Pt5NiFe [Imm2, no. 44]
functional: EAM (force field)
incompressibility: 258 GPa

Zn2SiO4 [P-3m1, no. 164]
functional: MACE-MPA-0 (machine-learned potential)
E_f: -2.05 eV atom⁻¹
measured: Zn2SiO4 (R-3): formation enthalpy -1636.7 kJ/mol (298 K)

Cu14ZnGe [Amm2], neutral Cu vacancy (site 2 of 7), 48-atom cell, from the pure elements
functional: LDA
remark: doubtful: it includes the strain energy of another functional's geometry
formation energy: 1.41 eV

Au5Y4La, (110)-cut slab, approximately 10 Å thick, with Ni on the outermost Au sites
functional: r²SCAN
work function φ: 2.95 eV

InSb3SeTe5 [R3m, no. 160], neutral Se_Sb (site 3 of 3), supercell size: 40 atoms
functional: r2SCAN+D3(BJ)
remark: doubtful
density of states N(E) averaged over approximately EF ± 0.4 eV: 0.184 states/eV per atom

Nb3ZrC2N2 [P4/mmm, no. 123]
functional: PET-OMat-S (machine-learned potential)
arithmetic mean of the Voigt and Reuss shear moduli: 146.2 GPa
Young's modulus E in the Hill approximation: 371.5 GPa
elastic tensor component C11: 469.3 GPa
elastic tensor component C12: 243.1 GPa
elastic tensor component C13: 123.7 GPa
elastic tensor component C33: 511.0 GPa

Y3Sc2 [R-3m], (11-20) surface, 5.1 Å film
functional: r²SCAN
computed VBM–CBM gap: 0.00 eV

Ag3AsS4 [I-42m, no. 121]
functional: PET-OMat-S+D3(BJ) (machine-learned potential)
elastic tensor component C44: 17.33 GPa
Poisson's ratio (Hill): 0.411
longitudinal wave velocity of the polycrystalline aggregate: 3.903 km s⁻¹
vt (polycrystal): 1.518 km s⁻¹
ΘD (elastic): 182.3 K

HfUCsTe5 [Pmma, no. 51]
functional: HSE06
computed VBM–CBM gap: 0.00 eV

La2Y3PdPt [P-1]
functional: PET-OMat-S (machine-learned potential)
incompressibility: 44 GPa

Si2CGe [Cmm2, no. 35]
functional: r²SCAN
lattice parameter along the a axis: 6.996 Å
lattice parameter b: 14.04 Å
length of lattice vector c: 4.899 Å

PdCo2Ti2 [P4/mbm, no. 127], (101) surface, 7.9 Å slab
functional: MACE-MPA-0 (machine-learned potential)
surface formation energy: 2.16 J/m2